formula & symmetry & case & lab value & method & remark & result \\
\hline
rocksalt GeS & Fm-3m, #225 & - & GeS (Pnma): formation enthalpy = -69 kJ/mol (298 K) & PET-OMAD-S (machine-learned potential) & - & formation energy -0.28 eV/atom \\
orthorhombic NbRh & Pmma, #51 & - & band gap = 0 eV (B19, a metal, no gap) & TPSS & - & calculated band gap 0.00 eV \\
orthorhombic AlB7N8 & Cmm2, #35 & -1.5% uniaxial strain along [100] & - & PBE+D3(BJ) & doubtful & mean electron effective mass 0.75 m_e \\
orthorhombic SnGeSi2O8 & Cmm2, #35 & - & - & PBEsol & without LO-TO splitting & highest zone-center phonon frequency 865 cm-1 \\
wurtz-stannite MgCu2SiS4 & - & - & - & PBE & - & bulk modulus 73 GPa \\
MnRh2Lu & Fm-3m & - & - & PET-OMat-S (machine-learned potential) & - & lowest optical phonon at the zone centre (negative if imaginary) 143.0 cm⁻¹ \\
Ba2PbGeF12 & C2/m & -4.5% uniaxial strain along [010] & - & PW91 & - & mean electron effective mass 1.32 m_e \\
B27-TiB & - & - & - & AM05 & - & density of states within about 0.2 eV of the Fermi level 0.497 states/eV per atom \\